the first intermediate in the aqueous cleavage of the Si-C bond of SiF3-CH(SiH3)2 (a cluster model of SiC or SiCO) by OH⁻ (3 further explicit waters, etchant at 1 mol/L, associative path; at this point: adduct) was studied in B3LYP-D4/C-PCM, where its Si-C bond distance (bond to the leaving group) equals 1.876 Å, its Si-O bond length (entering group) equals 1.684 Å and its ∠(new ligand–central atom–leaving group) equals 122 deg.
Within B3LYP-D4/C-PCM, the intermediate in the aqueous cleavage of the Si-C bond of Si(OSiH3)(OH)2-CH3 (a cluster model of a low-k organosilicate) by HF (3 further explicit waters, etchant at 1 mol/L, associative path; at this point: adduct) is found to have a Si-C bond distance (bond to the leaving group) of 1.860 Å, a Si-F bond length (entering group) of 1.703 Å and a ∠(new ligand–central atom–leaving group) of 98 deg.
gaseous SiMe was studied in PBE0-D3(BJ), where its coordination bond length Si-C, central atom to ligand equals 1.888 Å, its IAO partial charge of the central Si atom equals 0.27 e and its q_Bader(Si), central atom equals 0.73 e.
Within ωB97X-D3(BJ), the transition state of the gas-phase reaction CoCp(CO)2 + SiCl(OSiH3)3 → CoCl(CO)2 + Si(OSiH3)3(cyclo[CHCHCHCHCH]) (singlet path; second reactant: a molecular model of a chloride; surface modeled: silica) is found to have a r_Si–C (forming bond) of 1.98 Å and a Mayer bond order between the bond-forming Si and C atoms of 0.79.
Within ωB97X-D3(BJ), the transition state of the gas-phase ligand exchange SiCl(CH3)3 + SiH3N(CH3)2 → SiCl(CH3)2(N(CH3)2) + SiH3CH3 (on the singlet potential energy surface) is found to have a r_Si–C (forming bond) of 2.21 Å and a Mayer bond order between the bond-forming Si and C atoms of 0.60.
Within ωB97X-D3(BJ), gaseous SiEt(NMe2)⁺ (doublet, cation of: (dimethylamido)(ethyl)silicon) is found to have a silicon–carbon distance (centre to ligand) of 1.868 Å, an internuclear separation R(Si–N) of 1.649 Å and a θ(C–Si–N) of 120 deg.
the transition-state structure for vapor-phase formation of Al(OSiH2OSiH2OSiH2OSiH2CH3)(CH3)2 from Al(CH3)3 and cyclo-(OSiH2OSiH2OSiH2OSiH2) (singlet path; second reactant: a molecular model of a siloxane ring of four Si; surface modeled: silica) was studied in ωB97X-D3(BJ), where its r_Si–C (forming bond) equals 2.08 Å and its Mayer bond order between the bond-forming Si and C atoms equals 0.77.
Si(OH)3-CH2CH2SiH3 in water (prior to attack on the bond marked by the dash) was studied in B3LYP-D4/C-PCM, where its Si-C bond distance (bond to the leaving group) equals 1.851 Å.
Within B3LYP-D4/C-PCM, the transition state in the aqueous cleavage of the Si-C bond of SiF3-CH3 (a cluster model of a low-k organosilicate) by acid hydrolysis with H3O⁺ (no further explicit waters, etchant at 1 mol/L, direct path with no adduct; at this point: Si-O forms, Si-C breaks and H transfer) is found to have a Si-C bond distance (bond to the leaving group) of 1.942 Å, an imaginary frequency magnitude of 192 cm^-1, a length of the partially formed Si-O bond of 2.261 Å and an angle of the bond being formed to the leaving-group bond of 83 deg.
gaseous Si(vinyl)Cl⁺ (doublet, cation of: chloro(vinyl)silicon) was studied in ωB97X-D3(BJ), where its silicon–carbon distance (centre to ligand) equals 1.811 Å, its internuclear separation R(Si–Cl) equals 1.967 Å and its θ(C–Si–Cl) equals 120 deg.
the transition state for conversion of SiCl(CH3)3 and HCOOH into SiCl(CH3)2(OCHO) and CH4 by homogeneous vapor-phase protonolysis (on the singlet potential energy surface) was studied in ωB97X-D3(BJ), where its breaking Si–C bond length equals 2.10 Å, its breaking-bond Si-C MBO equals 0.69, its breaking H–O bond length equals 1.33 Å, its breaking-bond H-O MBO equals 0.37, its r_Si–O (forming bond) equals 1.98 Å and its Mayer bond order between the bond-forming Si and O atoms equals 0.63.
the third intermediate in the aqueous cleavage of the Si-C bond of SiF3-CH3 (a cluster model of a low-k organosilicate) by acid hydrolysis with H3O⁺ (3 further explicit waters, etchant at 1 mol/L, associative path; at this point: adduct) was studied in B3LYP-D4/C-PCM, where its Si-C bond distance (bond to the leaving group) equals 1.847 Å, its Si-O bond length (entering group) equals 2.019 Å and its ∠(new ligand–central atom–leaving group) equals 87 deg.
Within B3LYP-D4/C-PCM, the second transition state in the aqueous cleavage of the Si-C bond of SiF3-CH3 (a cluster model of a low-k organosilicate) by water (helped by ethylenediamine) (3 further explicit waters, etchant at 1 mol/L, associative path; at this point: Si-O forms and H transfer) is found to have a Si-C bond distance (bond to the leaving group) of 1.910 Å, an imaginary frequency magnitude of 495 cm^-1, a length of the partially formed Si-O bond of 1.961 Å and an angle of the bond being formed to the leaving-group bond of 176 deg.
Within B3LYP-D4/C-PCM, the intermediate in the aqueous cleavage of the Si-C bond of Si(OH)3-CH2SiH3 (a cluster model of SiC or SiCO) by water (helped by NH3) (3 further explicit waters, etchant at 1 mol/L, associative path; at this point: adduct) is found to have a Si-C bond distance (bond to the leaving group) of 1.891 Å.
Within ωB97X-D3(BJ), the transition state of the gas-phase ligand exchange Si(CH3)3(N(CH3)2) + AlCl3 → SiCl(CH3)2(N(CH3)2) + Al(CH3)Cl2 (on the singlet potential energy surface) is found to have a breaking Si–C bond length of 2.97 Å, a breaking-bond Si-C MBO of 0.14, a breaking Al–Cl bond length of 2.17 Å, a breaking-bond Al-Cl MBO of 0.90, a r_Si–Cl (forming bond) of 3.25 Å and a Mayer bond order between the bond-forming Si and Cl atoms of 0.14.
gaseous Si(iBu)Cl2 (name: dichloro(isobutyl)silicon) was studied in ωB97X-D3(BJ), where its silicon–carbon distance (centre to ligand) equals 1.872 Å, its silicon–chlorine distance (centre to ligand) equals 2.059 Å, its smallest ∠(C–Si–Cl) equals 108 deg, its largest C–Si–Cl bond angle equals 109 deg and its θ(Cl–Si–Cl) equals 108 deg.